First-principles data

With DFT-PBEsol, we obtain for Cs2VF4 (I4/mmm, tetragonal) a net magnetic moment of 0.00 μB/atom. With DFT (r2SCAN), we obtain for Re2Ru5B13 (P3m1, trigonal) a net magnetic moment of 0.00 μB/atom. Calculations on MnTi2Te6 (P-3m1, trigonal) with r2SCAN+rVV10 (remark: the magnetic order is undecided) yield a net magnetic moment of 0.35 μB/atom. With DFT (r2SCAN), we obtain for NiCo2S2 (C2, monoclinic) a net magnetic moment of 0.00 μB/atom. Calculations on NaGaH8 (I-4, tetragonal) with DFT (r2SCAN) yield a net magnetic moment of 0.00 μB/atom. Calculations on LiHfSe2 (R-3m, rhombohedral) with DFT (r2SCAN) yield a net magnetic moment of 0.00 μB/atom. Calculations on Cu2AuVS4 (P-42m) with DFT (r2SCAN) yield a net magnetic moment of 0.00 μB/atom. With r2SCAN0, we obtain for coesite (SiO2) (C2/c) a net magnetic moment of 0.00 μB/atom. Calculations on Sr2Bi (I4/mmm, tetragonal) with r2SCAN+rVV10 yield a net magnetic moment of 0.00 μB/atom. With HSE06+D3, we obtain for PdPtI4 (P21, monoclinic) a net magnetic moment of 0.00 μB/atom. Calculations on NaBaSb (P-62m, hexagonal) with vdW-DF3-opt2 yield a net magnetic moment of 0.00 μB/atom. With r2SCAN+rVV10, we obtain for RaBr2 (radium bromide) (Pnma, orthorhombic) a net magnetic moment of 0.00 μB/atom.